DFT results

According to r²SCAN, Li2PdIn (space group F-43m) has a Drude plasma energy ħΩ_p of 7.34 eV, a root-mean-square Fermi velocity of 9.67 ×10⁵ m/s and a ρ_0λ product of 9.04 ×10⁻¹⁶ Ω m². According to r²SCAN, CaMg11Pd (space group C2/m) has a Drude plasma energy ħΩ_p of 5.07 eV, a root-mean-square Fermi velocity of 6.45 ×10⁵ m/s, a ρ_0λ product of 13.5 ×10⁻¹⁶ Ω m², a smallest principal plasma frequency of 4.94 eV, a maximum plasma frequency of 5.22 eV and a resistivity–mean free path product along the best axis of 12.8 ×10⁻¹⁶ Ω m². According to r²SCAN, Pd8SnTe2 (space group Cm) has a Drude plasma energy ħΩ_p of 3.33 eV, a root-mean-square Fermi velocity of 4.56 ×10⁵ m/s, a ρ_0λ product of 21.4 ×10⁻¹⁶ Ω m², a smallest principal plasma frequency of 2.49 eV, a maximum plasma frequency of 3.98 eV and a resistivity–mean free path product along the best axis of 15.3 ×10⁻¹⁶ Ω m². According to r²SCAN, Sr4Ir2In3 (space group C2/m) has a Drude plasma energy ħΩ_p of 2.82 eV, a root-mean-square Fermi velocity of 3.99 ×10⁵ m/s, a ρ_0λ product of 26.7 ×10⁻¹⁶ Ω m², a smallest principal plasma frequency of 2.18 eV, a maximum plasma frequency of 3.37 eV and a resistivity–mean free path product along the best axis of 18.8 ×10⁻¹⁶ Ω m². According to r²SCAN, Zr6InBi (space group Amm2) has a Drude plasma energy ħΩ_p of 2.63 eV, a root-mean-square Fermi velocity of 3.05 ×10⁵ m/s, a ρ_0λ product of 22.9 ×10⁻¹⁶ Ω m², a smallest principal plasma frequency of 2.26 eV, a maximum plasma frequency of 2.80 eV and a resistivity–mean free path product along the best axis of 20.3 ×10⁻¹⁶ Ω m². At the r²SCAN+rVV10 level, PaHCl (space group R-3m) shows a Drude plasma energy ħΩ_p of 2.59 eV, a root-mean-square Fermi velocity of 2.79 ×10⁵ m/s, a ρ_0λ product of 23.4 ×10⁻¹⁶ Ω m², a smallest principal plasma frequency of 0.35 eV, a maximum plasma frequency of 3.16 eV and a resistivity–mean free path product along the best axis of 15.8 ×10⁻¹⁶ Ω m². According to r²SCAN, BaCu2Zn2 (space group C2/c) has a Drude plasma energy ħΩ_p of 3.56 eV, a root-mean-square Fermi velocity of 4.59 ×10⁵ m/s, a ρ_0λ product of 19.1 ×10⁻¹⁶ Ω m², a smallest principal plasma frequency of 3.44 eV, a maximum plasma frequency of 3.74 eV and a resistivity–mean free path product along the best axis of 17.7 ×10⁻¹⁶ Ω m². At the r²SCAN level, Sr2Pd3InAs4 (space group P-4m2) shows a Drude plasma energy ħΩ_p of 3.04 eV, a root-mean-square Fermi velocity of 4.06 ×10⁵ m/s, a ρ_0λ product of 24.1 ×10⁻¹⁶ Ω m², a smallest principal plasma frequency of 2.23 eV, a maximum plasma frequency of 3.37 eV and a resistivity–mean free path product along the best axis of 20.7 ×10⁻¹⁶ Ω m².